Simulation summary

Compound & Symmetry & System & Method & Remark & Result \\
\hline
monoclinic AgP2 & P21/c & +2% biaxial strain in the (100) plane, other dimensions held & MS2 & - & theoretical E_g 0.89 eV \\
rhombohedral SrNiZn2 & R3m & - & DFT-PBEsol & - & Θ_D (elastic) 253.4 K \\
orthorhombic Fr2Li2ZnCuPo4 & C222 & - & BLYP & doubtful: it includes the strain energy of another functional's geometry & ΔE_f -0.65 eV atom⁻¹ \\
rhombohedral In4AlNSb4 & R3m & - & DFT (r2SCAN) & - & mean atomic volume 29.9 Å³/atom \\